Simulation summary

When an unsupported 0.41-nm-thick nanosheet with (110) faces, made of Ir (iridium) in Fm-3m, #225 (3 monolayers) is calculated with PBEsol on rescaled r2SCAN geometries, the density of states at the Fermi level is 1.61 states/(eV atom).

We ran PBEsol on randomly placed Cu atoms on Al sites in IrAl in Pm-3m (11.8 per 100 lattice sites, or 24% of the Al sites) and found that its density of states at the Fermi level is 0.32 states/(eV atom).

We ran LDA on PBEsol geometries on amorphous Ir35Al65 (melt-quenched) (remark: a learned potential made the glass) and found that its density of states at the Fermi level is 0.32 states/(eV atom).

When an unsupported Ø 0.79 nm nanowire with [100] axial orientation, made of Nb (columbium) in Im-3m, #229 (9 atoms in one repeat length) is calculated with PBEsol + non-self-consistent spin-orbit coupling on rescaled r2SCAN geometries (remark: functionals differ widely on its moments; run without spin, though it may be magnetic), the density of states at the Fermi level is 2.65 states/(eV atom).

We ran PBEsol on an unsupported 1.8-nm-thick nanosheet with (110) faces, made of Pt (platinum) in Fm-3m, #225 (13 monolayers) and found that its density of states at the Fermi level is 2.09 states/(eV atom).

We ran r2SCAN on an unsupported 0.87-nm-thick nanosheet with (111) faces, made of TiSi₂ (titanium disilicide) in Fddd, #70 (a < b < c setting, 14 atomic planes, Si-terminated top and bottom, as-cut spacing of 0.28 Å to the next Si plane) (remark: partly reconstructed from the ideal cut) and found that its density of states at the Fermi level is 0.497 states/(eV atom).

We ran r2SCAN on a free-standing 0.8 nm diameter [010] nanowire of NiSi in Pnma (14 atoms per repeat, as Ni7Si7) (remark: partly reconstructed from the ideal cut; magnetic here, unlike the bulk, perhaps spuriously; functionals differ widely on its moments; its moments gain little, and may vanish with more k-points) and found that its density of states at the Fermi level is 0.406 states/(eV atom).

We ran LDA on PBEsol geometries on randomly placed interstitial N atoms in Ru in P63/mmc (6.2 per 100 lattice sites) and found that its density of states at the Fermi level is 0.80 states/(eV atom).

We ran RPBE on rescaled r2SCAN geometries on a free-standing 1.89 nm thick (110) film of RhAl in Pm-3m (9 atomic layers) and found that its density of states at the Fermi level is 0.300 states/(eV atom).

When W randomly substituted for Ta in Ta₂N (tantalum heminitride) in P-3m1, #164 (3.0 defects per 100 lattice sites, i.e. 5% of the Ta sublattice) is calculated with r2SCAN on PBEsol geometries, the density of states at the Fermi level is 0.38 states/(eV atom).

We ran r2SCAN on PBEsol geometries on amorphous Cu65O35 (melt-quenched) (remark: a learned potential made the glass) and found that its density of states at the Fermi level is 0.54 states/(eV atom).

When randomly placed N vacancies in TaN in Fm-3m (2.9 per 100 lattice sites, or 6% of the N sites) is calculated with LDA on PBEsol geometries (remark: the perfect host distorts too), the density of states at the Fermi level is 0.33 states/(eV atom).

When an unsupported 1.17-nm-thick nanosheet with (110) faces, made of Ta (elemental tantalum) in Im-3m, #229 (thickness: 5 atomic layers, adsorbate: N (ordered, top side only), coverage: 6.5 atoms/nm²) is calculated with RPBE on rescaled r2SCAN geometries, the density of states at the Fermi level (per atom of the conductor) is 1.27 states/(eV atom).

When C atoms dispersed at random in the lattice interstices of Cu (copper) in Fm-3m, #225 (c = 5.8/100 per lattice site) is calculated with LDA on PBEsol geometries, the density of states at the Fermi level is 0.31 states/(eV atom).

When Al randomly substituted for Lu in Al₂Lu in Fd-3m, #227 (5.9 defects per 100 lattice sites, i.e. 18% of the Lu sublattice) is calculated with PBEsol, the density of states at the Fermi level is 0.55 states/(eV atom).

When an unsupported 0.48-nm-thick nanosheet with (100) faces, made of W (wolfram) in Im-3m, #229 (3 monolayers) is calculated with RPBE on rescaled r2SCAN geometries (remark: functionals differ widely on its moments), the density of states at the Fermi level is 1.41 states/(eV atom).